A freestanding sheet of PbO was studied in PBEsol, where its ionization potential equals 4.66 eV.

Within r²SCAN, a freestanding sheet of ZrSSe (+0.5% equibiaxial in-plane strain) (remark: doubtful) is found to have an ionization potential of 6.19 eV.

A freestanding sheet of HfZrSeS3O2 (-2% equibiaxial in-plane strain) was studied in HSEsol (remark: doubtful), where its ionization potential equals 5.64 eV.

Within PBE, a freestanding sheet of GeSnI4 (+0.75% equibiaxial in-plane strain) is found to have an ionization potential of 5.87 eV.